DFT results

HSE12 gives CrVCl₄I₂ (C2/m) (remark: not the ground state) a total magnetic moment per atom of 0.62 μB per atom.
r2SCAN+SOC gives the (111) surface of Ba2Sr6Au (Fm-3m) (7.0 Å film) an electron work function of 2.56 eV.
HSE12 predicts that the (001) surface of MgS (P4₂/mnm) (10.2 Å thin film) has an electron affinity χ of 2.47 eV.
HISS predicts that the (100) surface of CuYBC (P4/nmm) (7.1 Å thin film) (remark: doubtful: it includes the strain energy of another functional's geometry) has a specific surface energy of 2.05 J/m^2.
r²SCAN predicts that Sb substituting for Te (SbTe) in Ag₂Ba₂SeTeF₂ (P4mm) (site fraction 1/4) (remark: doubtful) has a net μ_spin per cell of 0.333 μB and a maximum local spin moment of 0.090 μB.
r²SCAN predicts that S substituting for O (SO) in rutile RuO₂ (site fraction 1/16) has an a-axis length of 4.548 Å, a lattice parameter c of 3.133 Å, an average distance from the dopant site to its 3 nearest neighbors of 2.133 Å and a ΔV_atom/V_atom of 3.859 %.
HSE gives the (101̄0) surface of Ga₂Mn₂Ge (P3̄m1) (7.1 Å thin film) a calculated electronic band gap of 0.00 eV.
r²SCAN gives Cd₂Nb₃ (Fmmm) a density of states N(E) averaged over approximately EF ± 0.4 eV of 0.594 states/eV per atom.
HISS predicts that a 2D slab of CuSO₄ (P2₁/m) (2 monolayers) (remark: not the ground state; doubtful) has a reciprocal of the direction-averaged inverse hole effective mass of 2.245 mₑ.
vdW-DF3-opt2 gives Pb substituting for Ti (PbTi) (site 1 of 2) in TiBaO₃ (C222₁) (site fraction 1/6) a calculated largest eigenvalue gap in the neighborhood of the Fermi level of 2.147 eV and a calculated HOMO-LUMO energy gap ΔEHL of 2.147 eV. Experimentally, undoped TiBaO3 (tetragonal, P4mm) has a band gap of 3.26 eV (298 K).
r²SCAN gives a neutral Au vacancy (10-fold site) in Ca3Au8Sn3 (P-1) (28-atom cell) a density of states N(E) averaged over approximately EF ± 0.4 eV of 0.363 states/eV per atom.
HSE predicts that the (0001) surface of Cd₂EuSb₂ (P3̄m1) (14.9 Å thin film) (remark: doubtful) has an electron affinity χ of 3.66 eV.
PBEsol+DMFT predicts that Ni₄ZrP₂ (P4₂/mnm) has a largest long-lived d-shell local moment in the paramagnetic state of 0.077 μB and a largest equal-time local magnetic moment of any d shell of 0.995 μB.
LDA predicts that Pt3TeS3Se2 (P3m1) has a density of states N(E) averaged over approximately EF ± 0.4 eV of 0.251 states/eV per atom.
HSE predicts that Cu₅Co₂ (C2/m) has a total magnetic moment per atom of 0.55 μB per atom.
r2SCAN+rVV10 predicts that a neutral Cl vacancy (6-fold site) in Ac4CoCl5 (C2/m) (30-atom cell, from the pure elements) (remark: doubtful: it includes the strain energy of another functional's geometry) has a defect formation enthalpy ΔHf of 4.47 eV.
SevenNet-0 (machine-learned potential) gives Cd substituting for Al (CdAl) (next to 4 Rh and 4 Ru) in Al₄RhRu₃ (P4/mmm) (site fraction 1/16) a substitutional energy of 2.63 eV.
GAM gives Co substituting for Nb (CoNb) in A15 AlNb₃ (site fraction 1/24) a substitutional energy of 0.30 eV.
LDA gives Sc2Zn3O6 (R3m) a calculated largest eigenvalue gap in the neighborhood of the Fermi level of 1.950 eV and a calculated HOMO-LUMO energy gap ΔEHL of 1.950 eV.
GGA-PBEsol predicts that a neutral O interstitial in Sc4CoPd2Zn (R-3m) (32-atom cell, from the pure elements) has a defect formation enthalpy ΔHf of -3.59 eV.
GGA-PBEsol predicts that the (110) surface of NiPd₂CoFe₄ (P4mm) (3.7 Å thin film) has a total magnetic moment per atom of 1.88 μB per atom.
PET-MAD-S 1.6 (machine-learned potential) gives Pb₂SrSe₃ (Immm) a Voigt–Reuss–Hill shear modulus of 26.73 GPa, an E_VRH of 67.76 GPa, a highest zone-center phonon frequency of the computed cell of 154.1 cm-1, a Poisson's ratio from the Hill-averaged bulk and shear moduli of 0.268, a longitudinal wave velocity of the polycrystalline aggregate of 3.513 km/s and a transverse sound velocity vt of the polycrystalline aggregate of 1.979 km/s.
HSEsol gives Zr substituting for Sc (ZrSc) in a sheet of ScOBr (site fraction 1/8) a calculated largest eigenvalue gap in the neighborhood of the Fermi level of 3.333 eV, a calculated HOMO-LUMO energy gap ΔEHL of 1.206 eV, a net μ_spin per cell of 1 μB and a maximum local spin moment of 0.449 μB.
PBEsol+D3(BJ) gives a neutral F interstitial defect (Fᵢ) in Ga₂CdSe₂Te₂ (P1) (35 atoms per supercell, pure elements as reference) (remark: doubtful: it includes the strain energy of another functional's geometry) a defect formation enthalpy ΔHf of -1.71 eV.